## AgCd2InSe2S2 in #42
PET-OMat-S+D3(BJ) (machine-learned potential) results
frequency of the lowest Γ-point optical mode (negative values denote imaginary frequencies): 34.05 1/cm

## ordered CdSe0.6Te0.4 in #160, +0.75% [0001] uniaxial strain
bond-order (force field) results
frequency of the lowest Γ-point optical mode (negative values denote imaginary frequencies): 30.44 1/cm

## Ti2ZnGe3 (titanium zinc germanide) in #38, (100) plane strained biaxially by +1%
DFT-r2SCAN results
frequency of the lowest Γ-point optical mode (negative values denote imaginary frequencies): 85.49 1/cm

## AlBN2 in #26, at 4 GPa
DFT-r2SCAN results
frequency of the lowest Γ-point optical mode (negative values denote imaginary frequencies): 264.6 1/cm
orientation-averaged phonon thermal conductivity at 300 K: 75.00 W m⁻¹ K⁻¹
average lattice thermal conductivity of the isotopically pure crystal at 300 K: 76.39 W m⁻¹ K⁻¹